* H at an interstitial site in amorphous Ga-Zn oxide (Ga:Zn = 1:5 at. ratio), mean over samples, Fermi level at the conduction band minimum, against ½H2: HISS (remark: a learned potential made the glass; not checked against measurements) formation energy of the most favorable site in the +1 charge state -0.60 eV, formation energy at the energetically preferred site for net charge -1, taking only the hydride form for the -1 state -0.13 eV
* an isolated pair of neutral N atoms, lowest electronic state found, head-on collision, by centre-of-mass energy: scalar-relativistic PBE0 (remark: not checked against measurements) r_min at 1000 eV 0.2187 angstrom, r_min at 3000 eV 0.1189 angstrom